Computed values

DFT (LDA) predicts that Ba2ScGaO4F2 (space group I4/mmm) has a volume per atom of 13.0 Å3/atom.
HSE06@PBE predicts that zincblende Si0.5Ge0.5(110) (H-terminated 7.9 Å slab) has a calculated smallest valence-to-conduction band gap at the same k-point of 1.866 eV.